Computed values

With r²SCAN, we obtain for monoclinic Mg5Rh (space group C2/m, No. 12) a resistivity–mean free path product along the worst axis of 19.7 ×10⁻¹⁶ Ω m².

With r²SCAN, we obtain for orthorhombic ScIrH3 (space group Cmcm, No. 63) a resistivity–mean free path product along the worst axis of 342 ×10⁻¹⁶ Ω m².

With r²SCAN, we obtain for Ba3Mg2Ag4 (space group C2/m) a resistivity–mean free path product along the worst axis of 30.7 ×10⁻¹⁶ Ω m².

With r²SCAN, we obtain for orthorhombic CaIrGe2 (space group Cmcm, No. 63) a resistivity–mean free path product along the worst axis of 26.1 ×10⁻¹⁶ Ω m².

Calculations on ScHf2Zr5 (space group I4/mmm) with r²SCAN yield a resistivity–mean free path product along the worst axis of 8.30 ×10⁻¹⁶ Ω m².

Calculations on tetragonal LaZr2Pt2 (space group I4/mmm, No. 139) with r²SCAN yield a resistivity–mean free path product along the worst axis of 15.9 ×10⁻¹⁶ Ω m².

With r²SCAN, we obtain for Lu2Mo3Si4 (space group Pnma) a resistivity–mean free path product along the worst axis of 134 ×10⁻¹⁶ Ω m².

Calculations on orthorhombic Sc5Al2Bi2 (space group Cmce, No. 64) with r²SCAN yield a resistivity–mean free path product along the worst axis of 145 ×10⁻¹⁶ Ω m².

With r²SCAN, we obtain for rhombohedral Ti3Nb3Ir2 (space group R32, No. 155) a resistivity–mean free path product along the worst axis of 16.3 ×10⁻¹⁶ Ω m².

With r²SCAN+rVV10, we obtain for tetragonal LaYAs (space group I4/mmm, No. 139) a resistivity–mean free path product along the worst axis of 44.4 ×10⁻¹⁶ Ω m² and a current spin polarisation P of 11 %.

With r²SCAN, we obtain for tetragonal CaGaSi (space group I4_1md, No. 109) a resistivity–mean free path product along the worst axis of 18.4 ×10⁻¹⁶ Ω m².

Calculations on orthorhombic La4CBiSb (space group Cmcm, No. 63) with r²SCAN+rVV10 yield a resistivity–mean free path product along the worst axis of 66.4 ×10⁻¹⁶ Ω m² and a current spin polarisation P of 20 %.

Calculations on tetragonal Zr3Zn2 (space group P4/mmm, No. 123) with r²SCAN yield a resistivity–mean free path product along the worst axis of 80.6 ×10⁻¹⁶ Ω m².

Calculations on orthorhombic Sr2CaRh (space group Cmcm, No. 63) with r²SCAN+rVV10 yield a resistivity–mean free path product along the worst axis of 32.1 ×10⁻¹⁶ Ω m².

With r²SCAN, we obtain for SrCu5P3 (space group Cmcm) a resistivity–mean free path product along the worst axis of 41.7 ×10⁻¹⁶ Ω m².

Calculations on Au2CuIn (space group I-4m2) with r²SCAN yield a resistivity–mean free path product along the worst axis of 10.9 ×10⁻¹⁶ Ω m².

With r²SCAN, we obtain for tetragonal ScZr2In (space group P4/mmm, No. 123) a resistivity–mean free path product along the worst axis of 22.8 ×10⁻¹⁶ Ω m².

Calculations on Ba2AuGa5 (space group Cmcm) with r²SCAN yield a resistivity–mean free path product along the worst axis of 59.5 ×10⁻¹⁶ Ω m².

With r²SCAN, we obtain for Ca6Ag5Au (space group Cmmm) a resistivity–mean free path product along the worst axis of 10.7 ×10⁻¹⁶ Ω m².

Calculations on monoclinic PdTeSe2 (space group P2/c, No. 13) with r²SCAN yield a resistivity–mean free path product along the worst axis of 22.0 ×10⁻¹⁶ Ω m².

Calculations on ScMg5In2 (space group Amm2) with r²SCAN yield a resistivity–mean free path product along the worst axis of 17.7 ×10⁻¹⁶ Ω m².

Calculations on monoclinic La4IrGe2 (space group C2/m, No. 12) with r²SCAN yield a resistivity–mean free path product along the worst axis of 27.3 ×10⁻¹⁶ Ω m² and a current spin polarisation P of 2 %.

With r²SCAN, we obtain for monoclinic Y6SbP2Se3 (space group C2/m, No. 12) a resistivity–mean free path product along the worst axis of 42.4 ×10⁻¹⁶ Ω m².

Calculations on tetragonal Sc2RhIn (space group P4/mmm, No. 123) with r²SCAN yield a resistivity–mean free path product along the worst axis of 16.2 ×10⁻¹⁶ Ω m².

Calculations on orthorhombic RaCuAmS3 (space group Cmcm, No. 63) with r²SCAN yield a resistivity–mean free path product along the worst axis of 423 ×10⁻¹⁶ Ω m² and a current spin polarisation P of 100 %.

Calculations on rhombohedral SrPd2In (space group R-3m, No. 166) with r²SCAN yield a resistivity–mean free path product along the worst axis of 23.6 ×10⁻¹⁶ Ω m².

Calculations on rhombohedral BaCuZn2 (space group R-3m, No. 166) with r²SCAN yield a resistivity–mean free path product along the worst axis of 25.8 ×10⁻¹⁶ Ω m².

Calculations on monoclinic Zr3Mn8Si (space group Cm, No. 8) with r²SCAN yield a resistivity–mean free path product along the worst axis of 81.2 ×10⁻¹⁶ Ω m².

Calculations on tetragonal CaIr2P (space group I4_1/amd, No. 141) with r²SCAN yield a resistivity–mean free path product along the worst axis of 58.3 ×10⁻¹⁶ Ω m².

With r²SCAN, we obtain for Zr2Ni4AlSi3 (space group P-4m2) a resistivity–mean free path product along the worst axis of 18.5 ×10⁻¹⁶ Ω m².

With r²SCAN, we obtain for tetragonal Y2Pd2B2CN (space group P4mm, No. 99) a resistivity–mean free path product along the worst axis of 15.6 ×10⁻¹⁶ Ω m².

With r²SCAN, we obtain for monoclinic Hf2Nb4In3C3 (space group C2/c, No. 15) a resistivity–mean free path product along the worst axis of 42.6 ×10⁻¹⁶ Ω m².